DFT results

According to r2SCAN, a Ga atom (with a share of the trapped electrons; neighbours O at 1.90, 1.91 and 1.93 Å; nearest metal Zn at 2.60 Å; 5.35 Å from the defect) at interstitial H (charge -1; as a hydroxyl; nearest metals Zn at 2.5 Å, Zn at 2.6 Å, Ga at 2.7 Å, Zn at 2.7 Å and Ga at 2.7 Å) in amorphous GaZnO_x (Ga/Zn = 1/2) (remark: a learned potential made the glass; metals trap two of the electrons, and in HSE06 such forms are almost never as stable as charge +1; includes a lasting rearrangement of the glass) has an additional s electron count in the atom's sphere compared with its defect-free value of 0.10.
At the r2SCAN level, a Ga atom (with a share of the trapped electrons; neighbours O at 1.85, 1.87 and 1.89 Å; nearest metal Ga at 2.46 Å; 1.64 Å from the defect) at an O vacancy with one H 2.2 Å away (charge -1; as H on metal; the missing O was bonded to 2 Ga and 2 Zn; the metals nearest to the vacant site are Ga at 1.4 Å, Ga at 1.6 Å, Zn at 2.1 Å, Zn at 2.6 Å and Zn at 2.7 Å) in amorphous Ga-Zn oxide (Ga:Zn = 1:1) (remark: a learned potential made the glass; metals trap two of the electrons) shows an additional s electron count in the atom's sphere compared with its defect-free value of 0.08.